Compound & Space group & Case & Functional & Remark & Result \\
\hline
PtPdRb₂O₄ & Amm2 & -1.2% equibiaxial strain in (100) & SevenNet-0 (machine-learned potential) & - & strain energy E_s 1.152 meV/atom; mean biaxial stress (tension positive) -0.685 GPa \\
As₂S₃O₂ & C2/c & - & r2SCAN+D3(BJ) & doubtful & heat of formation -0.28 eV atom⁻¹ \\